r²SCAN predicts that the Co3 Ni2 Ru2(112̄0) surface [R3m] (5.1-Å-thick slab) has a mean distance to the nearest neighbour of 2.397 Å, a distance between the film's outermost nuclei of 3.771 Å and a shortest distance between two atoms of 2.352 Å.
GGA-PBEsol gives K on the Ba site in Al1 Ba1 Pd1 Si2 [I4̄m2] (substituted fraction x = 1/5) a substitution energy of 1.78 eV.
rVV10 predicts that S6 Sn1 Ti1 Zr1 [R3] has a shear modulus (Hill average) of 19.49 GPa, a Young's modulus (Hill average) of 49.59 GPa, an elastic constant C11 of 110.2 GPa, an elastic constant C12 of 37.00 GPa and an elastic constant C13 of 12.16 GPa.
HSE gives Ge on the W site in wolframite-type magnesium tungsten oxide [P2/c] (substituted fraction x = 1/8) (remark: doubtful: two programs disagree under PBEsol) a substitution energy of 6.54 eV.
SCAN+rVV10 predicts that the Cl1 F2 K1(112̄0) surface [R3̄m] (13.0-Å-thick slab) (remark: doubtful: it includes the strain energy of another functional's geometry) has a surface energy of 0.21 J/m².
r2SCAN+SOC predicts that a neutral Ta-on-Ge antisite (site 1 of 4) in Ge6 Ta9 V1 [Amm2] (supercell size: 32 atoms, reference: pure elements) (remark: doubtful: it includes the strain energy of another functional's geometry) has a formation energy of 2.23 eV.
HSE gives Co2 In1 Mn1 [Fm3̄m] a density of states within about 0.4 eV of the Fermi level of 0.530 states/eV per atom, a spin polarisation near the Fermi level of -58.59 % and a largest spin moment on one atom of 3.808 μB.
PET-OMat-S (machine-learned potential) gives Sr2Zn2InGa5 [C2] a bulk modulus of 42 GPa.
HSE12s predicts that Y substituting for La (8-fold site) in SrMg4La5 [P4/mmm] (1 in 20) has a density of states within about 0.4 eV of the Fermi level of 0.990 states/eV per atom.
r²SCAN predicts that a neutral S-site vacancy (site 1 of 2) in Cd3 S1 Te2 [P3m1] (periodic cell with 48 atoms) has a mean outward shift of the defect site's first shell of neighbours of -0.138 Å and a largest shift of a host atom of 0.921 Å.
r²SCAN gives Hf1 Ti1 Zr7 [P6̄m2] a density of states within about 0.4 eV of the Fermi level of 0.946 states/eV per atom and an energy of mixing from TiZr8 and TiHf8 in the P6/mmm structure of -16.54 meV/atom.
r²SCAN predicts that a (100)-oriented film of Ga1 Sc1 Y1 (thickness ≈ 8 Å, indices referred to the ordered cell, In substituted for the outermost Ga) has a density of states within about 0.2 eV of the Fermi level of 1.499 states/eV per atom.
r²SCAN gives a neutral B-site vacancy (site 2 of 2) in B4 Ga1 P5 [Imm2] (periodic cell with 30 atoms) a mean outward shift of the defect site's first shell of neighbours of -0.028 Å and a largest shift of a host atom of 0.222 Å.
MS-B86bl gives Ag1 Cd2 Ga1 O4 [I4̄2m] (remark: doubtful: it includes the strain energy of another functional's geometry) a formation energy of -0.95 eV per atom.
OFR2 gives the Ca2 Mg1 Ni2(1 0 0) surface [Immm] (12.4-Å-thick slab) a work function of 3.11 eV.
OFR2 predicts that Ti2Ni [Cmcm] (remark: doubtful: it includes the strain energy of another functional's geometry) has a formation energy of -0.29 eV per atom. Experimentally, Ti2Ni (Fd-3m) has a formation enthalpy of -20 kcal/mol, or -0.289 eV/atom (298 K).